potassium hexabromostannate (space group P4/mnc)
functional: PBE
electron effective mass m*: 0.51 m_0

tetragonal barium peroxide, [001]–[100] shear strain: +5.4%
functional: PBEsol+D3(BJ)
electron effective mass m*: 0.56 m_0

VSbO5 (space group Amm2)
functional: PBE
remark: doubtful
electron effective mass m*: 0.41 m_0

PbAs2S4 (space group Pnma)
functional: r²SCAN
electron effective mass m*: 0.28 m_0